Simulation summary

| formula | symmetry | functional | calculated Eg^dir [eV] |
|---|---|---|---|
| monoclinic CsLaSnSe₄ | P2₁, no. 4 | hybrid DFT (HSE06) | 2.69 |
| monoclinic KOH·4H₂O | Cm, no. 8 | optB86b-vdW | 4.84 |